compound	space group	system	functional	result	lab value
SrCoGe3	I4mm	-	phonons alone in r2SCAN, at 300 K	electron MFP at room temperature (r²SCAN, incl. SOC correction if any) 7.7 nm; phonon-limited electrical resistivity at room temperature 27.17 μΩ·cm	-
Cu3BSe4	I-42m	-	DFT (r2SCAN)	magnetic moment 0.00 μ_B/atom	-
CuAsO3	R-3	-	DFT (r2SCAN)	E_form -0.95 eV atom⁻¹	-
BaPd2S4	P21/m	-	DFT (r2SCAN)	mass density 5.05 g cm⁻³; ΔE vs. competing phases -24 meV atom⁻¹; cohesive energy 4.15 eV atom⁻¹	-
AgIn3Sb2Te2	P-4m2	-	DFT (r2SCAN)	theoretical direct gap E_g^dir 0.06 eV	-
CaSeO3 (calcium selenite)	R-3	-	hybrid DFT (HSE06)	theoretical band gap 5.90 eV	-
weberite-type Ba2U2O7	-	gap: own, wavelength: 193, period: 100, width: 30, height: 150	r2SCAN, with independent particles	refractive index n of the film at 193 nm 2.22; imaginary refractive index k of the film at 193 nm 0.93	-
CsCl-type strontium sulfide	-	-	DFT (r2SCAN)	E_form -2.17 eV atom⁻¹	SrS (Fm-3m): formation enthalpy = -108 kcal/mol (298 K)